First-principles data

1. CdLa2Rh (Fm-3m, #225): r2SCAN meta-GGA density ρ 7.79 g cm⁻³, energy relative to competing phases 154 meV per atom, crystal binding energy relative to isolated atoms 4.03 eV atom⁻¹, density of states at the Fermi level 0.66 per eV per atom
2. HoLiS2 (R-3m, #166): r2SCAN meta-GGA ΔH_f -2.13 eV atom⁻¹
3. Cr2Lu2O7 (P41212, #92): r2SCAN+U (remark: the magnetic order is undecided) magnetic moment 0.36 μB/atom
4. BeGaNb3 (Pmc21, #26): r2SCAN meta-GGA cell volume per atom 15.5 A^3/atom
5. Li4PbPd2Si (P-4m2, #115): r2SCAN meta-GGA cell volume per atom 14.8 A^3/atom
6. MnSO4 (Cmcm): DFT (PBE) magnetic moment 0.00 μB/atom
7. BrCdO2Tl (P21/m, #11): r2SCANh magnetic moment 0.00 μB/atom
8. Cu2Mg2Sb3Sm (P3m1, #156): r2SCAN meta-GGA (remark: 4f levels left out) computed bandgap 0.00 eV
9. GaIr2Ta (P63/mmc, #194): DFT (PBE) magnetic moment 0.00 μB/atom
10. O3PdSr2 (Immm, #71): r2SCAN meta-GGA density ρ 6.05 g cm⁻³, crystal binding energy relative to isolated atoms 4.98 eV atom⁻¹ [lab value: density = 6.06 g/cm³ (X-ray density, X-ray powder diffraction)]
11. CsInP2 (P-421m): r2SCAN+rVV10 cell volume per atom 31.2 A^3/atom
12. BrINbS2 (P-1, #2): r2SCAN+rVV10 vacuum level offset ΔE_vac between the two sides of an isolated layer 0.00 eV, monolayer electron affinity 4.02 eV
13. CoCuLa2O6 (R-3, #148): r2SCAN+rVV10 density ρ 7.26 g cm⁻³
14. Ta2OsIrSi2 (Pmc21): DFT (PBE) cell volume per atom 15.0 A^3/atom
15. tetrafluorosilane (SiF4) (I-43m, #217): r2SCAN+rVV10 density ρ 2.40 g cm⁻³, energy relative to competing phases -3327 meV per atom, crystal binding energy relative to isolated atoms 5.07 eV atom⁻¹ [lab value: density = 2.12 g/cm³ (cubic)]
16. zirconium(IV) sulfide (ZrS2) (P-3m1, #164): r2SCAN meta-GGA optical dielectric constant calculated with r2SCAN 8.84 [lab value: electronic permittivity = 9.23 (in the basal plane, infrared reflectivity)]